Computed values

- Mn2AuZn in P4/mmm, +1.12% shear strain between [001] and [110]: GGA-PBEsol mean distance to the nearest neighbour 2.638 Å, shortest distance from Zn to its first shell of neighbours 2.626 Å, longest distance from Zn to its first shell of neighbours 3.188 Å
- MgAl7 in R-3m, rhombohedral: DFT-LDA density of states at the Fermi level 0.389 states/eV per atom
- CuGaW2O8 in P2, monoclinic, +3% equibiaxial strain in (001): GGA-PBEsol lattice constant a 4.736 Å, lattice constant b 5.804 Å, lattice constant c 4.809 Å, density 7.902 g/cm³, mean distance to the nearest neighbour 1.881 Å, shortest distance from W to its first shell of neighbours 1.816 Å
- ordered Mg0.5Zn0.5O in R-3m, rhombohedral: PBE+D3(BJ) volume 10 Å³ per atom
- Ba2SrTi3O9 in Pm, monoclinic: rigid-ion Morse (force field) (remark: doubtful) volume 13 Å³ per atom
- hexagonal Na3Bi in P63/mmc, hexagonal: r2SCAN meta-GGA volume 29 Å³ per atom
- ordered Mg0.25Zn0.75O in Cm, monoclinic: r2SCAN meta-GGA energy of formation -1.9 eV per atom
- CdAuP3 in C2/m, monoclinic, -2% equibiaxial strain in (010): PBE+D3(BJ) (remark: doubtful: it includes the strain energy of another functional's geometry) energy relative to the unstrained cell 7.379 meV/atom
- CoPd3Cu2Sn6 in P-3m1: CHGNet 0.3.0 (machine-learned potential) volume 20 Å³ per atom
- WPtS4 in C2/m: PBE+D3(BJ) density of states within about 0.2 eV of the Fermi level 0.466 states/eV per atom
- YNbSe2Te2 in P-6m2, hexagonal, pressurized to 2 GPa: r2SCAN+D3(BJ) change in volume -4.576 %
- ordered In0.5Ga0.25Al0.25As in Pmm2, orthorhombic, -1.6% equibiaxial strain in (100): HSE06 hybrid DFT calculated band gap 1.2 eV
- HfSi3C4 in P3m1, trigonal, pressurized to 10 GPa: LAK calculated band gap 1.3 eV
- Ga3Al3P5As in P3m1, trigonal, +0.5% equibiaxial strain in (0001): GGA-PBEsol calculated band gap 1.2 eV
- ordered Y3In0.5Ga0.5N4 in C2/m, monoclinic, under uniaxial strain of -0.8% in the [010] direction: DFT-LDA (remark: doubtful) mean electron mass 0.32 electron masses
- TiPt2NiSi4 in Pm, monoclinic: MACE-MPA-0 (machine-learned potential) bulk modulus 156 GPa